r2SCAN run on SnGeN2 (I-42d) (remark: doubtful: so small a gap may close between the k-points) finished: theoretical energy band gap = 0.02 eV
PET-OMAD-S (machine-learned potential) run on Hg7ZnSe3Te5 (R3m) finished: bulk modulus = 44 GPa